Simulation summary

According to r²SCAN+rVV10, the ligand transfer F* + Al(C2H5)3 → C2H5* + AlF(C2H5)2, which hands C2H5 to a top Mg atom (originally bonded to 5 F) on MgF2(110) (1.58 nm² cell) has a length of the new C-Mg bond in the product of 2.16 Å.